Ir_Mo in 2H-MoTe2 (P63/mmc, hexagonal) was studied in DD-RSH-CAM (remark: this charge state isn't settled), where its distance from the Ir atom to its nearest neighbour, Te (charge +2) equals 2.62 Å and its displacement of the Ir atom from the lattice site (charge +2) equals 0.26 Å. Within DD-RSH-CAM, Ir on Bi's site in BiSbTe3 (P2/m) (an ordered alloy) is found to have a distance from the Ir atom to its nearest neighbour, Te (charge 0) of 2.67 Å and a displacement of the Ir atom from the lattice site (charge 0) of 0.32 Å.